Compound	System	Method	Remark	Electron energy at the peak of the ionization cross section [eV]
gaseous pyrimidine	-	binary-encounter-Bethe (BEB) theory on G0W0 levels//ωB97X-D3(BJ)	not checked against measurements	78
gaseous InCl2(NHtBu)	name: (tert-butylamido)dichloroindium	binary-encounter-Bethe (BEB) theory on G0W0 levels//ωB97X-D3(BJ)	not checked against measurements	74
gaseous CF3CH2CHF2	name: 1,1,1,3,3-pentafluoropropane	binary-encounter-Bethe (BEB) theory on G0W0 levels//ωB97X-D3(BJ)	not checked against measurements	111
gaseous TeO2F	name: fluorodioxotellurium	binary-encounter-Bethe (BEB) theory on G0W0 levels//ωB97X-D3(BJ)	not checked against measurements	92
gaseous AsF5	name: arsenic pentafluoride	binary-encounter-Bethe (BEB) theory on G0W0 levels//ωB97X-D3(BJ)	not checked against measurements	118
gaseous InMe2	name: dimethylindium	binary-encounter-Bethe (BEB) theory on G0W0 levels//ωB97X-D3(BJ)	not checked against measurements	69
gaseous P(O)H2	name: dihydridooxophosphorus	binary-encounter-Bethe (BEB) theory on G0W0 levels//ωB97X-D3(BJ)	not checked against measurements	76
gaseous SiCl2(NH3)	name: amminedichlorosilicon	binary-encounter-Bethe (BEB) theory on G0W0 levels//ωB97X-D3(BJ)	not checked against measurements	64
gaseous SiMe3(OtBu)	name: (tert-butoxy)trimethylsilane	binary-encounter-Bethe (BEB) theory on G0W0 levels//ωB97X-D3(BJ)	not checked against measurements	73
gaseous BH2(tBu)	name: (tert-butyl)borane	binary-encounter-Bethe (BEB) theory on G0W0 levels//ωB97X-D3(BJ)	not checked against measurements	72
gaseous SiHMe	name: hydrido(methyl)silicon	binary-encounter-Bethe (BEB) theory on G0W0 levels//ωB97X-D3(BJ)	not checked against measurements	59
gaseous BH2	name: boron dihydride	binary-encounter-Bethe (BEB) theory on G0W0 levels//ωB97X-D3(BJ)	not checked against measurements	62
gaseous BMe3	name: trimethylborane	binary-encounter-Bethe (BEB) theory on G0W0 levels//ωB97X-D3(BJ)	not checked against measurements	71
gaseous AlCl2(NEt2)	name: dichloro(diethylamido)aluminium	binary-encounter-Bethe (BEB) theory on G0W0 levels//ωB97X-D3(BJ)	not checked against measurements	71
gaseous B(NMe2)	name: (dimethylamido)boron	binary-encounter-Bethe (BEB) theory on G0W0 levels//ωB97X-D3(BJ)	not checked against measurements	72
gaseous SiF2(NEtMe)	name: (ethylmethylamido)difluorosilicon	binary-encounter-Bethe (BEB) theory on G0W0 levels//ωB97X-D3(BJ)	not checked against measurements	84